DFT results

## ZrSnS4 (Cm)
LDA results
remark: doubtful: it includes the strain energy of another functional's geometry
mixing energy relative to SnS2 and ZrS2 in the P63mc structure: 73.11 meV/atom